loss of Cl⁻ from ZrCl2 on gas-phase electron attachment to leave neutral ZrCl by r2SCAN-D4//ωB97X-D3(BJ) (remark: not checked against measurements; a ground state's spin is unsure) => thermochemical threshold energy at 0 K 1.72 eV
monoclinic Ga2O3, Cu interstitial, under the most favourable growth conditions for the dopant, Δμ_Cu = 0 eV relative to the elemental phase by r2SCAN with HSE06 band edges (remark: a lower state may be missing; an unsure finite-size correction; not checked against measurements) => formation energy with Fermi level at valence band top (charge +3) -2.29 eV